1. MoPtNi2 in No. 119: SevenNet-0 (machine-learned potential) (remark: doubtful: it relaxed to a cell whose proportions differ from the given one's by over 8%) lowest zone-centre optic mode frequency (negative when imaginary) 123.1 cm-1